Computed values

harmonic transition-state theory on r2SCAN+rVV10//rev-vdW-DF2 gives the reaction Ru(tmm)(CO)3* → Ru(tmm)(CO)2* + CO* on Ru(10-15) precovered with 11.8 H per nm² (1.69 nm² cell, tmm: trimethylenemethane) (remark: the same calculation in rev-vdW-DF2 missed its lab check on clean surfaces' barriers; a ligand is bound by another atom than usual; may be too fast, as any rise to the separated fragments isn't counted) a log10 k_fwd (s⁻¹) at 200 °C of 12.5, a log10 k_fwd (s⁻¹) at 300 °C of 12.6 and a log10 k_fwd (s⁻¹) at 400 °C of 12.6.

harmonic transition-state theory on optB88-vdW//rev-vdW-DF2 predicts that CH2NH2(ads) → CH2NH(ads) + H(ads) on Al-terminated D023-ZrAl3(110) (remark: the same calculation in rev-vdW-DF2 missed its lab check on barriers) has a log10 k_fwd (s⁻¹) at 200 °C of -0.2, a log10 k_fwd (s⁻¹) at 300 °C of 2.1, a log10 k_fwd (s⁻¹) at 400 °C of 3.7 and a log10 of the reverse rate coefficient in s⁻¹ per surface site at 300 °C, for unit coverages of the reacting species of 2.8.

harmonic transition-state theory on rev-vdW-DF2 gives the reaction CNH* → NH* + C* on Al/Ru-terminated RuAl(110) (remark: this method missed its lab check on barriers) a log10 k_fwd (s⁻¹) at 200 °C of 1.6, a log10 k_fwd (s⁻¹) at 300 °C of 3.3, a log10 k_fwd (s⁻¹) at 400 °C of 4.6 and a log10 of the reverse rate coefficient in s⁻¹ per surface site at 300 °C, for unit coverages of the reacting species of -1.1.

harmonic transition-state theory on optB88-vdW//rev-vdW-DF2 predicts that the reaction Ni(CH2CHCH2)(Cp)* + H* → Ni(CH2CHCH2)* + CpH* on Ni/Si-terminated NiSi(111) precovered with 2.6 H per nm² (1.16 nm² surface supercell) (remark: the same calculation in rev-vdW-DF2 missed its lab check on clean surfaces' barriers; the layer rearranges into a higher form than its reference, and a lower one may exist; DFT didn't follow the whole path; may be too fast, as any rise to the separated fragments isn't counted) has a log₁₀(k_1/s⁻¹), forward step, per site with θ = 1 for each adsorbed reactant, T = 200 °C of 3.8, a log₁₀(k_1/s⁻¹), forward step, per site with θ = 1 for each adsorbed reactant, T = 300 °C of 5.4 and a log₁₀(k_1/s⁻¹), forward step, per site with θ = 1 for each adsorbed reactant, T = 400 °C of 6.6.

harmonic transition-state theory on rev-vdW-DF2 gives the reaction Ir(C2H4)2(Cp)* → Ir(C2H4)(Cp)* + C2H4* on Ir(111) precovered with 5.0 O per nm² (1.61 nm² surface supercell) (remark: this method missed its lab check on clean surfaces' barriers; may be too fast, as any rise to the separated fragments isn't counted) a log10 k_fwd (s⁻¹) at 200 °C of 1.1, a log10 k_fwd (s⁻¹) at 300 °C of 3.5 and a log10 k_fwd (s⁻¹) at 400 °C of 5.2.

harmonic transition-state theory on optB88-vdW//rev-vdW-DF2 predicts that (CH3)3CNH2* → (CH3)3CNH* + H* on Mo(110) already carrying 1.8 × 10¹⁴ CH2CHCHCH2/cm² (1.12 nm² surface supercell) (remark: the same calculation in rev-vdW-DF2 missed its lab check on clean surfaces' barriers; the layer has a lower arrangement that the search missed; may be too fast, as any rise to the separated fragments isn't counted) has a log10 k_fwd (s⁻¹) at 200 °C of 7.2, a log10 k_fwd (s⁻¹) at 300 °C of 8.2 and a log10 k_fwd (s⁻¹) at 400 °C of 8.9.

harmonic transition-state theory on rev-vdW-DF2 predicts that the step Si3H8* → SiH3SiH2SiH2* + H* on O-precovered CsCl-type RuSi(110) (Ru/Si termination, 12.3 O nm⁻²) (0.97 nm² surface supercell) (remark: this method missed its lab check on clean surfaces' barriers; the surface itself rearranges; the layer rearranges into a lower form than its reference; an adsorbed state may be short-lived; it may split as it lands; the layer has a lower arrangement that the search missed; counts from the reactant's rearranged layer; the search may have missed a lower arrangement of the layer; may include a further rebuilding of the surface) has a log10 k_fwd (s⁻¹) at 200 °C of 4.2, a log10 k_fwd (s⁻¹) at 300 °C of 5.4 and a log10 k_fwd (s⁻¹) at 400 °C of 6.3.

harmonic transition-state theory on RPBE//rev-vdW-DF2 gives the reaction Al(N(CH3)2)2(acac)* → Al(N(CH3)2)(acac)* + N(CH3)2* on Al/Cu-terminated η2-CuAl(001) (axes b < c < a) (acac: acetylacetonate) a log10 k_fwd (s⁻¹) at 200 °C of 10.2, a log10 k_fwd (s⁻¹) at 300 °C of 10.8, a log10 k_fwd (s⁻¹) at 400 °C of 11.3, a log10 of the reverse rate coefficient in s⁻¹ per surface site at 300 °C, for unit coverages of the reacting species of 10.2 and a log10 of the reactive sticking coefficient at 300 °C of -5.1.

harmonic transition-state theory on rev-vdW-DF2 predicts that the reaction Rh(EtCp)(chd)* + O* → Rh(cyclo[CH2CHCHCHCHCH])(EtCp)* + OH* on Rh(211) precovered with 7.9 O per nm² (1.78 nm² cell, chd: 1,3-cyclohexadiene) (remark: this method missed its lab check on clean surfaces' barriers; the layer rearranges into a higher form than its reference, and a lower one may exist; an adsorbate's ring lies on the surface, and has nearly left its metal; the surface itself rearranges; the barrier may be too low, as DFT didn't follow the whole path; may be too fast, as any rise to the separated fragments isn't counted) has a log₁₀(k_1/s⁻¹), forward step, per site with θ = 1 for each adsorbed reactant, T = 200 °C of 9.1, a log₁₀(k_1/s⁻¹), forward step, per site with θ = 1 for each adsorbed reactant, T = 300 °C of 9.8 and a log₁₀(k_1/s⁻¹), forward step, per site with θ = 1 for each adsorbed reactant, T = 400 °C of 10.3.

harmonic transition-state theory on r2SCAN+rVV10//rev-vdW-DF2 predicts that the reaction Pt(CH3)2(CO)2* → Pt(CH2)(CH3)(CO)2* + H* on Si-terminated PtSi(011) (axes b < a < c) precovered with 3.8 N(CH3)2 per nm² (1.58 nm² surface supercell) (remark: the same calculation in rev-vdW-DF2 missed its lab check on clean surfaces' barriers; may be too fast, as any rise to the separated fragments isn't counted) has a log10 k_fwd (s⁻¹) at 200 °C of 0.3, a log10 k_fwd (s⁻¹) at 300 °C of 2.6, a log10 k_fwd (s⁻¹) at 400 °C of 4.2 and a log10 of the probability of reaction per impinging gas molecule at 300 °C, provided the layer does not block it of -6.9.

harmonic transition-state theory on rev-vdW-DF2 predicts that the reaction tmm* → CH2C(CH)CH2* + H* on Hf/N-terminated HfN(100) (tmm: trimethylenemethane) (remark: this method missed its lab check on barriers) has a log10 k_fwd (s⁻¹) at 200 °C of -2.3, a log10 k_fwd (s⁻¹) at 300 °C of 0.4, a log10 k_fwd (s⁻¹) at 400 °C of 2.2 and a log10 of the reverse rate coefficient in s⁻¹ per surface site at 300 °C, for unit coverages of the reacting species of 6.3.

harmonic transition-state theory on r2SCAN+rVV10//rev-vdW-DF2 gives the surface reaction CNH2_ads → NH2_ads + C_ads over Pt(111) (remark: the same calculation in rev-vdW-DF2 missed its lab check on barriers) a log10 k_fwd (s⁻¹) at 200 °C of -8.3, a log10 k_fwd (s⁻¹) at 300 °C of -4.7, a log10 k_fwd (s⁻¹) at 400 °C of -2.1 and a log10 of the reverse rate coefficient in s⁻¹ per surface site at 300 °C, for unit coverages of the reacting species of 1.4.

harmonic transition-state theory on RPBE//rev-vdW-DF2 predicts that the SiHCl3* → SiCl3* + H* step on Si-terminated t-MoSi2(112) at a (CH3)3CN precoverage of 2.4 nm⁻² (1.65 nm² surface supercell) (remark: the barrier may be too low, as DFT didn't follow the whole path; may be too fast, as any rise to the separated fragments isn't counted; the reactant is unbound in this method, so this means little) has a log10 k_fwd (s⁻¹) at 200 °C of 2.9, a log10 k_fwd (s⁻¹) at 300 °C of 4.7 and a log10 k_fwd (s⁻¹) at 400 °C of 5.9.

harmonic transition-state theory on RPBE//rev-vdW-DF2 predicts that the elementary step SiH3Cl* → SiH2Cl* + H* on CoSi2(111) (Si termination) with N,N'-diisopropylacetamidinate pre-adsorbed at 1.3 per nm² (1.49 nm² cell, iPr-amd: N,N'-diisopropylacetamidinate) (remark: DFT didn't follow the whole path; the reactant is unbound in this method, so this means little) has a log10 k_fwd (s⁻¹) at 200 °C of 1.8, a log10 k_fwd (s⁻¹) at 300 °C of 3.5 and a log10 k_fwd (s⁻¹) at 400 °C of 4.8.

harmonic transition-state theory on optB88-vdW//rev-vdW-DF2 predicts that the reaction WCl6* → WCl5* + Cl* on Si-terminated tetragonal WSi2(112) precovered with 4.8 I per nm² (1.24 nm² cell) (remark: the same calculation in rev-vdW-DF2 missed its lab check on clean surfaces' barriers; the layer rearranges into a higher form than its reference, and a lower one may exist; the saddle has no imaginary mode on a rigid slab; may be too fast, as any rise to the separated fragments isn't counted) has a log10 k_fwd (s⁻¹) at 200 °C of 9.9, a log10 k_fwd (s⁻¹) at 300 °C of 10.4 and a log10 k_fwd (s⁻¹) at 400 °C of 10.7.

harmonic transition-state theory on optB88-vdW//rev-vdW-DF2 gives SiH2I2(ads) → SiHI2(ads) + H(ads) on C54 TiSi2(111) (Si termination, CH3 precoverage 10.3 nm⁻²) (1.36 nm² surface supercell) (remark: the same calculation in rev-vdW-DF2 missed its lab check on clean surfaces' barriers; the surface itself rearranges; the layer rearranges into a lower form than its reference; the layer has a lower arrangement that the search missed; counts from the reactant's rearranged layer; may include a further rebuilding of the surface; the barrier may be too low, as DFT didn't follow the whole path) a log10 k_fwd (s⁻¹) at 200 °C of -3.2, a log10 k_fwd (s⁻¹) at 300 °C of -0.5 and a log10 k_fwd (s⁻¹) at 400 °C of 1.5.

harmonic transition-state theory on optB88-vdW//rev-vdW-DF2 predicts that Mo(NH2)(PF3)3* → Mo(PF3)3* + NH2* on the Mo/N-terminated β-Mo2N(001) surface (remark: the same calculation in rev-vdW-DF2 missed its lab check on barriers) has a log10 k_fwd (s⁻¹) at 200 °C of 2.7, a log10 k_fwd (s⁻¹) at 300 °C of 4.6, a log10 k_fwd (s⁻¹) at 400 °C of 5.9 and a log10 of the reverse rate coefficient in s⁻¹ per surface site at 300 °C, for unit coverages of the reacting species of 9.6.

harmonic transition-state theory on rev-vdW-DF2 predicts that the reaction Ni(EtCp)2* → Ni(EtCp)* + (EtCp)* on Ni(111) (remark: this method missed its lab check on barriers; only an estimate, as no saddle converged) has a log10 k_fwd (s⁻¹) at 200 °C of 7.3, a log10 k_fwd (s⁻¹) at 300 °C of 8.1, a log10 k_fwd (s⁻¹) at 400 °C of 8.7, a log10 of the reverse rate coefficient in s⁻¹ per surface site at 300 °C, for unit coverages of the reacting species of -7.0 and a log10 of the reactive sticking coefficient at 300 °C of 0.0.

harmonic transition-state theory on optB88-vdW//rev-vdW-DF2 predicts that the reaction CH2OH* → HCHO* + H* on Al-terminated Ni2Al3(10-11) (remark: the same calculation in rev-vdW-DF2 missed its lab check on barriers) has a log10 k_fwd (s⁻¹) at 200 °C of 8.8, a log10 k_fwd (s⁻¹) at 300 °C of 9.5, a log10 k_fwd (s⁻¹) at 400 °C of 10.0 and a log10 of the reverse rate coefficient in s⁻¹ per surface site at 300 °C, for unit coverages of the reacting species of 0.1.

harmonic transition-state theory on optB88-vdW//rev-vdW-DF2 gives SiH2Cl2* → SiHCl2* + H* on F-precovered, Si-terminated Mo3Si(110) (14.8 F/nm²) (1.35 nm² surface supercell) (remark: the same calculation in rev-vdW-DF2 missed its lab check on clean surfaces' barriers; the surface itself rearranges; the layer rearranges into a lower form than its reference; it may split as it lands; the layer has a lower arrangement that the search missed; counts from the reactant's rearranged layer; may include a further rebuilding of the surface) a log10 k_fwd (s⁻¹) at 200 °C of -5.0, a log10 k_fwd (s⁻¹) at 300 °C of -2.1 and a log10 k_fwd (s⁻¹) at 400 °C of 0.0.

harmonic transition-state theory on r2SCAN+rVV10//rev-vdW-DF2 predicts that the reaction SiCl2F2* → SiClF2* + Cl* on Si/Ti-terminated Ti5Si3(0001) (remark: the same calculation in rev-vdW-DF2 missed its lab check on barriers; run without spin, with rev-vdW-DF2's change with spin added; the program warned about an electronic state; the barrier may be too low, as DFT didn't follow the whole path; it probably has a faster way to split) has a log10 k_fwd (s⁻¹) at 200 °C of 8.9, a log10 k_fwd (s⁻¹) at 300 °C of 9.6, a log10 k_fwd (s⁻¹) at 400 °C of 10.1, a log10 of the reverse rate coefficient in s⁻¹ per surface site at 300 °C, for unit coverages of the reacting species of -6.9 and a log10 of the reactive sticking coefficient at 300 °C of 0.0.

harmonic transition-state theory on optB88-vdW//rev-vdW-DF2 predicts that CH2CO(ads) → CHCO(ads) + H(ads) on the Cu(111) surface (remark: the same calculation in rev-vdW-DF2 missed its lab check on barriers) has a log10 k_fwd (s⁻¹) at 200 °C of 3.3, a log10 k_fwd (s⁻¹) at 300 °C of 4.9, a log10 k_fwd (s⁻¹) at 400 °C of 6.1, a log10 of the reverse rate coefficient in s⁻¹ per surface site at 300 °C, for unit coverages of the reacting species of 4.5 and a log10 of the reactive sticking coefficient at 300 °C of -7.4.

harmonic transition-state theory on RPBE//rev-vdW-DF2 predicts that Al(CH3)2Cl2* + NiCl* -> Al(CH3)Cl2* + Ni(CH3)Cl* on Al-terminated NiAl (100) (remark: the saddle is only one stage's, and another may be higher; DFT didn't follow the whole path) has a log₁₀(k_1/s⁻¹), forward step, per site with θ = 1 for each adsorbed reactant, T = 200 °C of 6.1, a log₁₀(k_1/s⁻¹), forward step, per site with θ = 1 for each adsorbed reactant, T = 300 °C of 7.1, a log₁₀(k_1/s⁻¹), forward step, per site with θ = 1 for each adsorbed reactant, T = 400 °C of 7.9 and a log10 of the reverse rate coefficient in s⁻¹ per surface site at 300 °C, for unit coverages of the reacting species of 3.0.

harmonic transition-state theory on rev-vdW-DF2 predicts that the elementary step SiH3Cl* → SiH2Cl* + H* on CoSi(100) (Co/Si termination, PF3 precoverage 4.3 nm⁻²) (1.17 nm² surface supercell) (remark: this method missed its lab check on clean surfaces' barriers; it may split as it lands) has a log10 k_fwd (s⁻¹) at 200 °C of 11.9, a log10 k_fwd (s⁻¹) at 300 °C of 12.0 and a log10 k_fwd (s⁻¹) at 400 °C of 12.2.